Computed values

Calculations on Nb substituting for Hf (NbHf) in monoclinic HfO2 (No. 14) (spin-polarized, total moment 0 μB at charge state +1 and 1 μB at charge state 0) with HSE06 hybrid DFT (remark: from an extrapolated curve; such barriers missed their lab check, and real ones can be far lower) yield a ΔEb for electron capture, q = +1 (classical, from potential energy curves along the configuration coordinate) of 0.30 eV.

Calculations on Rh_2 cluster on the clean TiC(100) surface (not reacted with the substrate) with DFT (PBEsol) (remark: the same calculation in r2SCAN+rVV10 missed its lab check) yield an energy of the heaped or upright form less the flat-lying form of 3.58 eV.

Calculations on the reaction MoCl5 → MoCl4* + Cl* at a full inhibitor layer of methanesulfonic acid (bound by MeSO3H → CH3SO3* + ½ H2; 5.9 per nm²) on bare Mo(110) surface (A = 1.54 nm² per cell) with r²SCAN+rVV10 (remark: not checked against measurements; the adsorbed precursor is ionized, so this holds only at about one per cell; the inhibitors move aside, over an unknown barrier) yield an activation barrier relative to the adsorbed state of 2.79 eV.

With HSE06 on r²SCAN geometries, we obtain for a Ga atom (neighbours O at 1.82, 1.82, 1.84 and 1.96 Å; nearest metal Zn at 2.95 Å; 2.44 Å from the defect) at interstitial H (charge +1; as a hydroxyl; nearest metals Ga at 2.4 Å, In at 2.7 Å, In at 2.7 Å, Ga at 2.9 Å and Ga at 3.1 Å) in amorphous In-Ga-Zn oxide (In:Ga:Zn = 4:1:1) (remark: such values missed their lab check; a learned potential made the glass) a ⁷¹Ga quadrupolar coupling constant C_Q of 24.7 MHz and a quadrupole asymmetry parameter η of 0.41.